According to r2SCAN + transition-state theory with r2SCAN vibrations, Ni5Al3 [Cmmm] (no deviation from stoichiometry, axial ratio b/a greater than 1) (remark: this method missed its lab check on diffusion in compounds; a lower path may exist) has an Arrhenius activation energy of the a-axis net-transport diffusion coefficient (not the tracer one) of Al at 300 °C of 3.82 eV, a log10 of the mass-transport (non-tracer) diffusion coefficient of Al along the a axis in cm²/s at 100 °C of -51.7, a log10 of the mass-transport (non-tracer) diffusion coefficient of Al along the a axis in cm²/s at 300 °C of -33.8, a log10 of the mass-transport (non-tracer) diffusion coefficient of Al along the a axis in cm²/s at 400 °C of -28.8, a pre-exponential factor of the net-transport (not tracer) diffusion coefficient of Al along a of 0.6 cm²/s and a V_a of D_Al parallel to the a-axis (net-transport diffusivity, not tracer) of 0.94 atomic volumes.
According to r2SCAN + transition-state theory with r2SCAN vibrations, Al2Ti [Cmmm] (0.2 at.% Al excess, a < b) (remark: this method missed its lab check on diffusion in compounds; a lower path may exist) has a diffusion activation energy Q of Al in the c direction at 300 °C (net atomic transport, not tracer) of 3.30 eV, a lg D of Al parallel to c at 100 °C, mass-transport diffusivity rather than tracer diffusivity, D in cm² s⁻¹ of -45.1, a lg D of Al parallel to c at 300 °C, mass-transport diffusivity rather than tracer diffusivity, D in cm² s⁻¹ of -29.5, a lg D of Al parallel to c at 400 °C, mass-transport diffusivity rather than tracer diffusivity, D in cm² s⁻¹ of -25.2, a pre-exponential factor of the net-transport (non-tracer) diffusion coefficient of Al along the c axis of 0.3 cm²/s and an activation volume for net-transport (non-tracer) diffusion of Al along the c axis of 0.95 atomic volumes.
At the RPBE + transition-state theory with r2SCAN vibrations level, HfAl [Cmcm] (stoichiometric crystal) (remark: the same calculation in r2SCAN missed its lab check on diffusion in compounds; a lower path may exist) shows an E_a of the net-transport (non-tracer) diffusivity of Al along b at 300 °C of 4.46 eV, a base-10 logarithm of the net-transport diffusion coefficient of aluminum along [010], as distinct from its tracer value, in cm²/s at 100 °C of -59.7, a base-10 logarithm of the net-transport diffusion coefficient of aluminum along [010], as distinct from its tracer value, in cm²/s at 300 °C of -38.7 and a base-10 logarithm of the net-transport diffusion coefficient of aluminum along [010], as distinct from its tracer value, in cm²/s at 400 °C of -32.9.
According to r2SCAN + transition-state theory with r2SCAN vibrations, Al2La [Fd-3m] (0.2 at.% excess La) (remark: this method missed its lab check on diffusion in compounds; a lower path may exist) has an E_a of the net-transport (non-tracer) diffusivity of Al at 300 °C of 1.64 eV, a log₁₀(D / cm² s⁻¹) for net Al transport at 100 °C (non-tracer) of -25.1, a log₁₀(D / cm² s⁻¹) for net Al transport at 300 °C (non-tracer) of -17.3, a log₁₀(D / cm² s⁻¹) for net Al transport at 400 °C (non-tracer) of -15.2, a pre-exponential term D_0 of Al diffusion (net transport, not tracer) of 0.001 cm²/s and an activation volume for net-transport (non-tracer) diffusion of Al of 0.65 atomic volumes.
At the PBEsol + transition-state theory with r2SCAN vibrations level, Al3Y [P63/mmc] (stoichiometric composition) (remark: the same calculation in r2SCAN missed its lab check on diffusion in compounds; a lower path may exist) shows an in-plane (basal) diffusion activation energy Q of Al at 300 °C (net atomic transport, not tracer) of 3.30 eV, a base-10 logarithm of the in-plane (basal) diffusion coefficient of Al for net transport rather than tracer motion, in cm²/s, at 100 °C of -43.5, a base-10 logarithm of the in-plane (basal) diffusion coefficient of Al for net transport rather than tracer motion, in cm²/s, at 300 °C of -28.0 and a base-10 logarithm of the in-plane (basal) diffusion coefficient of Al for net transport rather than tracer motion, in cm²/s, at 400 °C of -23.7.
At the RPBE + transition-state theory with r2SCAN vibrations level, Al2Ca [Fd-3m] (Ca excess of 0.2 at.%) (remark: the same calculation in r2SCAN missed its lab check on diffusion in compounds; a lower path may exist) shows an E_a of the net-transport (non-tracer) diffusivity of Al at 300 °C of 1.37 eV, a log₁₀(D / cm² s⁻¹) for net Al transport at 100 °C (non-tracer) of -20.9, a log₁₀(D / cm² s⁻¹) for net Al transport at 300 °C (non-tracer) of -14.5 and a log₁₀(D / cm² s⁻¹) for net Al transport at 400 °C (non-tracer) of -12.7.
According to r2SCAN + transition-state theory with r2SCAN vibrations, ZrAl [Cmcm] (Al excess of 0.2 at.%) (remark: this method missed its lab check on diffusion in compounds; a lower path may exist) has an Arrhenius activation energy of the a-axis net-transport diffusion coefficient (not the tracer one) of Al at 300 °C of 2.52 eV, a log10 of the mass-transport (non-tracer) diffusion coefficient of Al along the a axis in cm²/s at 100 °C of -36.4, a log10 of the mass-transport (non-tracer) diffusion coefficient of Al along the a axis in cm²/s at 300 °C of -24.5, a log10 of the mass-transport (non-tracer) diffusion coefficient of Al along the a axis in cm²/s at 400 °C of -21.2, a pre-exponential factor of the net-transport (not tracer) diffusion coefficient of Al along a of 0.004 cm²/s and a V_a of D_Al parallel to the a-axis (net-transport diffusivity, not tracer) of 0.04 atomic volumes.
At the RPBE + transition-state theory with r2SCAN vibrations level, Al2Lu [Fd-3m] (stoichiometric composition) (remark: the same calculation in r2SCAN missed its lab check on diffusion in compounds; a lower path may exist) shows an E_a of the net-transport (non-tracer) diffusivity of Al at 300 °C of 2.16 eV, a log₁₀(D / cm² s⁻¹) for net Al transport at 100 °C (non-tracer) of -30.2, a log₁₀(D / cm² s⁻¹) for net Al transport at 300 °C (non-tracer) of -20.0 and a log₁₀(D / cm² s⁻¹) for net Al transport at 400 °C (non-tracer) of -17.2.